First-principles data

- perovskite-type SrZrO₃ with 1 Sr on the Zr sublattice and 1 vacancy on the O sublattice per 8 formula units, minimum-energy configuration among those sampled, fully optimized, P1 symmetry, a ≤ b ≤ c in pseudocubic notation: PBEsol (remark: not checked against measurements) unit-cell dimension a 4.098 Å, lattice parameter b 4.122 Å, lattice constant c 4.151 Å, unit-cell volume per formula unit (V/Z) 70.11 Å^3, mean octahedron–anion–octahedron bond angle 153.4 degrees, maximum angular distortion of the unit cell from 90° 0.7 degrees